DFT results

Q: What does r2SCAN+U give for RbMnCl₃·2H₂O (P1̄, no. 2)?
A: The electron density of states mass is 0.45 m_e, the effective density of conduction states at 300 K is 7.5e+18 per cm³, the distance to the next conduction band of its spin is 0.13 eV, the hole mass is 31 m_e, the hole density of states mass is 13 m_e and the effective density of valence states at 300 K is 1.2e+21 per cm³.

Task: estimate the r2SCAN result for Au₃RbCs₂ (P4/mmm, no. 123).
Answer: electron density of states mass 0.52 m_e, effective density of conduction states at 300 K 9.4e+18 per cm³, distance to the next conduction band 1.05 eV, hole mass 0.22 m_e, hole density of states mass 0.21 m_e and effective density of valence states at 300 K 2.4e+18 per cm³

Q: What does r2SCAN+rVV10 give for C13H13N3O6 (P-1)?
A: The electron density of states mass is 6.7 m_e, the effective density of conduction states at 300 K is 4.4e+20 per cm³, the distance to the next conduction band is 0.06 eV, the hole mass is 26 m_e, the hole density of states mass is 14 m_e and the effective density of valence states at 300 K is 1.4e+21 per cm³.

Q: What does r2SCAN+rVV10 give for AuCeBaSe₂S (Cmcm, no. 63)?
A: The electron density of states mass is 1.0 m_e, the effective density of conduction states at 300 K is 2.7e+19 per cm³, the distance to the next conduction band of its spin is 0.03 eV, the hole density of states mass is 29 m_e, the effective density of valence states at 300 K is 3.9e+21 per cm³ and the distance to the next valence band of its spin is 0.00 eV.